* P63/mmc Zr(0001) on C2/m Y2Si2O7(110): r²SCAN+rVV10 with HSE06 band edges (remark: this method failed a lab check: a barrier's change between two metals on one substrate) φBn 1.32 eV, φBp 5.30 eV